Calculated properties

The band of the O-H stretch of hydrogen-bonded OH bonded to Si (one mode per cell) at the reacting site after the step Hf-O-H* + SiH3(NiPr2) → Hf-O-SiH3* + HNiPr2 (earlier: HfCl4 binds at O-H and loses Cl as HCl, then H2O replaces the grafted group's Cl with OH, releasing HCl (three times)) on OH-terminated α-cristobalite SiO2(101) with 4.9 single Si-OH groups per nm² (simulation cell of 1.6 nm²) was studied in r²SCAN+rVV10 (remark: such values missed their lab check in r2SCAN+rVV10; the product may have lower forms; rough for a hydrogen-bonded group), where its anharmonic wavenumber ν̃_anh (Morse approximation) equals 3144 1/cm. a freestanding (100)-oriented antipolar Pbca HfO2 thin film with a thickness of 12 cation layers (clean slab, indexed to a 10.0 × 5.2 × 5.0 Å bulk cell) was studied in r²SCAN+rVV10 (remark: this method missed its lab check), where its Δd_1,2/d_bulk (cation layers counted from the surface, average of both surfaces) equals -2.3 %, its Δd_2,3/d_bulk (cation layers counted from the surface, average of both surfaces) equals 0.1 %, its Δd_3,4/d_bulk (cation layers counted from the surface, average of both surfaces) equals -0.2 %, its Δd_4,5/d_bulk (cation layers counted from the surface, average of both surfaces) equals 0.0 %, its Δd_5,6/d_bulk (cation layers counted from the surface, average of both surfaces) equals -0.1 % and its Δd_6,7/d_bulk (cation layers counted from the surface, average of both surfaces) equals 0.0 %. Within r²SCAN+rVV10, the reaction BH2* → BH* + H* (decomposition of an adsorbed fragment; the group's H moves to a surface Si atom that is three or more bonds from its site, and its B atom bonds to a surface Si atom that is two bonds from its site) at the two atoms of one dimer (Si-BH2 and Si-H) on otherwise bare Si(001)-(2×1) strained +3.0% in plane (surface supercell of 2.51 nm²) (remark: this method missed its lab check on barriers; a bare dimer is flat rather than buckled in some state; a spin crossing wasn't calculated; its electronic state is in doubt; on this stretched face a flat dimer may be lower; the surface rearranged as it relaxed) is found to have a reverse barrier height Eb,rev of 2.62 eV. beta-Si3N4 was studied in optB88-vdW//rev-vdW-DF2 (remark: not checked against measurements; has imaginary modes), where its ΔHf(298 K) from Si(s) and N2(g, 1 bar), harmonic approximation equals -1.191 eV per atom. Within HSE06 on r²SCAN geometries, ZnO (P63mc) with Br on 6.25% of the O sites (2.6×10²¹ cm⁻³) (periodic array of neutral dopants, at the undoped r2SCAN lattice, no spin-orbit coupling) (remark: not checked against measurements; the Fermi level is uncertain) is found to have an EF − EC of 1.765 eV. Within ωB97M-V/SMD//B3LYP-D4, the transition state in the aqueous cleavage of the Hf-N bond of Hf(OH)3-NH2 (a cluster model of the oxidised surface of a nitride of Hf) by water (3 further explicit waters, in pure water, hydrolysis; at this point: Hf-N breaks) is found to have a Hf–N(leaving group) Wiberg bond index of 0.06, an IAO charge on the central Hf atom of 1.79 e and a charge of the departing N atom in the intrinsic atomic orbital basis of -0.85 e. Within LAK on r²SCAN geometries, a Ga atom (bonded to 4 O; 3.32 Å from the defect) at an O vacancy (charge 0; the missing O was bonded to 1 In and 2 Zn; nearest metals In at 2.0 Å, Zn at 2.2 Å, Zn at 2.6 Å, Ga at 3.1 Å and Ga at 3.3 Å) in low-density a-InGaZnO4 (ρ = 4.75 g/cm³) (remark: such values missed their lab check; a learned potential made the glass; includes a lasting rearrangement of the glass) is found to have a nuclear quadrupole coupling constant C_Q of ⁷¹Ga of 18.5 MHz. SiCl4 adsorbed on GaN(10-10), with one F on each top Ga and one H on each top N (intact molecule, surface coverage 1.01 nm^-2) was studied in RPBE-D3//r²SCAN+rVV10 (remark: not checked against measurements; at best metastable, as a reacted form is lower in r2SCAN+rVV10), where its adsorption energy, defined as E(adsorbate/surface) − E(surface) − E(free adsorbate) equals -0.44 eV.